Computed values

crystal & space group & system & method & remark & result \\
\hline
MgPd2Ga & P4/mmm & neutral Mg vacancy, 32-atom cell, from the pure elements & hybrid DFT (HSE06) & doubtful: it includes the strain energy of another functional's geometry & formation energy 1.81 eV \\
tetragonal Sc2TiAs3 & I4/mmm & - & r2SCAN+rVV10 & doubtful: it includes the strain energy of another functional's geometry & formation energy -1.38 eV/atom \\
tetragonal Mn5NiS8 & I-4m2 & point defect Zn_Mn (4-fold site), on 1 of 10 sublattice sites & DFT-PBEsol & - & substitution energy -0.26 eV \\
orthorhombic Ca2OS & Pmmn & - & DFT-PBEsol & - & bulk modulus 73 GPa \\
monoclinic BaRuCoO5 & C2/c & point defect V_O[0] (site 1 of 3), 32-site supercell, all Δμ = 0 relative to the elemental phases & DFT (r2SCAN) & doubtful & formation energy 2.53 eV \\
BaIrCu & C2/m & (100) surface, 5.3 Å film & DFT (r2SCAN) & - & density of states within about 0.2 eV of the Fermi level 0.404 states/eV per atom \\
rhombohedral SrUO4 & - & - & DFT-PBEsol & - & volume 13.5 Å³/atom \\
orthorhombic MgRhIn2 & Cmcm & point defect N_i[0], 24-site supercell, all Δμ = 0 relative to the elemental phases & DFT (r2SCAN) & - & formation energy 0.74 eV \\
monoclinic Ca2CrTaO6 & C2/m & point defect V_Cr[0], 40-site supercell, all Δμ = 0 relative to the elemental phases & hybrid DFT (HSE06) & not the ground state; doubtful: it includes the strain energy of another functional's geometry & formation energy 10.42 eV \\
orthorhombic ScInS3 & Cmc21 & - & r2SCAN+D3(BJ) & - & hole mass (harmonic mean over directions) 0.633 m_e \\
tetragonal Sr4CaO5 & I4/m & (001) facet, 7.6 Å thick layer & SCAN+rVV10 & doubtful: it includes the strain energy of another functional's geometry & surface energy 0.75 J/m2 \\
tetragonal Y3VPd12 & P4/mmm & - & DFT (r2SCAN) & - & density of states within about 0.4 eV of the Fermi level 0.480 states/eV per atom \\
rhombohedral Al2PAs & R3m & point defect Al_P[0] (site 2 of 4), 48-site supercell, all Δμ = 0 relative to the elemental phases & SevenNet-0 (machine-learned potential) & - & formation energy 2.73 eV \\
trigonal Ni3Au2CuSn6 & P-31m & point defect Au_i[0], 36-site supercell, all Δμ = 0 relative to the elemental phases & MACE-MPA-0 (machine-learned potential) & - & formation energy -0.05 eV \\
orthorhombic Ni2AgSn & Ama2 & (100) facet, 6.6 Å thick layer & DFT (LDA) & - & density of states within about 0.2 eV of the Fermi level 0.751 states/eV per atom \\
trigonal Nb2MoCN2 & P3m1 & point defect Sb_Nb (next to 3 C and 3 N), on 1 of 8 sublattice sites & hybrid DFT (HSE06) & - & density of states within about 0.4 eV of the Fermi level 0.078 states/eV per atom \\
In2Ga3AsSb4 & R3m & (11-20) surface, 4.4 Å film & DFT (r2SCAN) & - & mean distance to the nearest neighbour 2.589 Å; distance between the film's outermost nuclei 3.125 Å; shortest distance between two atoms 2.422 Å \\
LaTaO4 & Cmc21 & Rh substituting for Ta, 12.5% Rh & r2SCAN+rVV10 & - & net spin moment of the cell 2 μB; largest spin moment on one atom 0.933 μB \\
tetragonal Fe4Co5 & I4/mmm & point defect Mn_Fe, on 1 of 12 sublattice sites & DFT-PBEsol & - & substitution energy 0.26 eV \\
LiAuH2 & R-3m & - & DFT-PBEsol & - & bulk modulus 43 GPa \\
Hf4SSe6Te & P3m1 & neutral Hf vacancy (site 2 of 4), 36-atom cell & rVV10 & - & density of states within about 0.4 eV of the Fermi level 0.274 states/eV per atom \\
trigonal Hf6InGaN & P3m1 & - & mBEEF & - & density of states within about 0.4 eV of the Fermi level 0.786 states/eV per atom \\
rhombohedral Cu3Si2 & R-3m & point defect V_Cu[0] (next to 6 Cu and 6 Si), 35-atom host supercell & DFT (r2SCAN) & - & mean outward shift of the defect site's first shell of neighbours -0.049 Å; largest shift of a host atom 0.083 Å \\
CuAlSe2 & P42/m & (101) surface, 4.2 Å film & PET-MAD-S 1.6 (machine-learned potential) & - & surface energy 0.39 J/m2 \\
monoclinic Sc3TaNb2C6 & C2/m & (010) facet, 14.3 Å thick layer & vdW-DF2 & - & work function 4.17 eV \\
Ni3ZnN & Pm-3m & B substituting for N, 1 in 8 & DFT (r2SCAN) & - & lattice constant a 3.736 Å; mean distance from the doped site to its 6 nearest neighbours 1.892 Å; change in volume per atom 0.468 % \\
monoclinic Gd2GeO5 & P21/c & point defect Ta_Ge, on 1 of 4 sublattice sites & hybrid DFT (HSE06) & doubtful & net spin moment of the cell 55.5 μB; largest spin moment on one atom 6.847 μB \\
cubic TiVMoCo & F-43m & point defect v_Ti[0], 32-atom host supercell & r2SCAN+rVV10 & - & density of states within about 0.4 eV of the Fermi level 0.706 states/eV per atom \\
rhombohedral Cd3ZnS4 & R3m & point defect V_Cd[0] (site 1 of 3), 32-site supercell, all Δμ = 0 relative to the elemental phases & DFT-PBEsol & - & formation energy 3.88 eV \\
hexagonal La2PtSe & P63/mmc & point defect V_Se[0], 32-atom host supercell & DFT-PBEsol & - & density of states within about 0.4 eV of the Fermi level 0.700 states/eV per atom \\
monoclinic Co2Pd3Ni4 & C2/m & (001) facet, 5.5 Å thick layer & DFT-PBEsol & - & density of states within about 0.2 eV of the Fermi level 1.294 states/eV per atom; spin polarisation near the Fermi level -70.23 %; largest spin moment on one atom 2.046 μB \\
NiAl2O4 & I41/amd & Pd substituting for Al, 1 in 8 & TM & doubtful: it includes the strain energy of another functional's geometry & substitution energy 6.11 eV \\